According to HSE06, Sc3HfN4 [Cmmm] has a calculated band-gap energy of 0.0 eV. According to r2SCAN, K₂Li₄LaAcAs₄ [C2/m, No. 12] (+1% biaxial strain in the (001) plane, other dimensions held) has a calculated band-gap energy of 1.3 eV. According to HSE12s+SOC, SbGa₂B₂P₅ [R3m, No. 160] (at 1.5 GPa) has a calculated band-gap energy of 0.0 eV. According to optPBE-vdW, CrMn2Ni [Fm-3m] (+3.6% biaxial strain in the (001) plane, other dimensions held) (remark: doubtful) has a calculated band-gap energy of 0.0 eV.